Calculated properties

When Cu3InTiSe4 (P21/m) is calculated with r²SCAN, the minimum titanium–selenium bond distance d_min is 2.35 Å, the minimum copper–selenium bond distance d_min is 2.42 Å and the minimum indium–selenium bond distance d_min is 3.07 Å.
When La2SbS5 (Pbam) is calculated with r²SCAN, the interband ε_2 at 3 eV is 7.4 and the interband ε_2 at 5 eV is 12.
When the Pd-Au-In compound Pd4Au3In4 (Immm) is calculated with r²SCAN, the In 5p PDOS per atom integrated over occupied states is 2.1 and the indium 5p band centre (filled states only, Fermi level at zero) is -3.80 eV.
We ran r2SCAN+rVV10 shifted to the HSE06 gap on AgTeAt (C2/m) and found that its calculated onset energy in excess of the band gap E_g is 0.00 eV, its direct-transition absorption onset at α = 10 × 10⁴ cm⁻¹ is 1.10 eV, its direct absorption coefficient at 589 nm is 40 per μm and its limiting efficiency of a 0.5-micrometre-thick solar cell based on the direct absorption spectrum is 24.8 %.
When Ba8Cr3N8 (barium chromium nitride) (C2/m) is calculated with r²SCAN, the mean Bader atomic volume of barium is 28.0 Å^3, the mean Bader atomic volume of chromium is 20.3 Å^3 and the mean Bader atomic volume of nitrogen is 18.6 Å^3.
We ran r²SCAN on Sr2Ir4InGe3 (strontium iridium indium germanide) (P-4m2) and found that its optical dielectric constant (real part, 633 nm) is -2.1 and its Im(ε) at 633 nm is 18.
We ran r²SCAN on the Sr-Au-Zn compound Sr2Au5Zn2 (P4/mmm) and found that its interband ε_2 at 3 eV is 4.6 and its interband ε_2 at 5 eV is 4.1.
We ran r²SCAN on Rb2KPbF8 (P2/m) and found that its electron effective mass m_n* (density of states) is 10 m_0, its conduction-band effective DOS at 300 K is 8e+20 cm⁻³, its ΔE to next CB (same spin) is 2.03 eV, its exchange splitting between the conduction band minima of the two spin channels is 2.05 eV, its hole mass is 32 m_0 and its valence band DOS mass is 14 m_0.